Mo((CH3)3CNH2)(NH) adsorbed on Mo/N-terminated β-Mo2N(001)
functional: rev-vdW-DF2
shortest adsorbate-surface Mo-Mo bond length: 2.40 Å
shortest N-Mo distance (adsorbate N, surface Mo): 2.16 Å
C–C bond distance in the adsorbate: 1.53 Å
longest Mo–N bond in the adsorbed species: 2.22 Å
d(C–N) in the adsorbate: 1.51 Å

solid Al(py)Cl3, molecular crystal, space group P21/c, 4 formula units per primitive cell, hypothetical packing copied from the Ga analogue
functional: rev-vdW-DF2
remark: this method missed its lab check on differences between like compounds; this functional's sublimation energies depend on the pseudopotentials
static energy of sublimation ΔE_sub, phonons and molecular vibrations excluded: 115.5 kJ/mol
ΔH_sub(298 K) estimated as ΔE_static − 2RT: 110.6 kJ/mol
energy cost of breaking up the lattice into free molecules without geometry relaxation: 123.4 kJ/mol
negative of the intramolecular strain energy in the crystal: -7.9 kJ/mol

wurtzite ZnO with 41.7% Ca on the cation sublattice, stress-free, one quasi-random Zn28Ca20O48 cell
functional: r²SCAN
remark: not checked against measurements
ε⊥^S (static, E ⊥ c): 8.57
c-axis static dielectric constant, strain-clamped: 12.17

the reaction SiCl2CH3* → CH3* + SiCl2* on Co(0001)
functional: rev-vdW-DF2
remark: not checked against measurements
ΔE_rxn (species adsorbed separately): 0.18 eV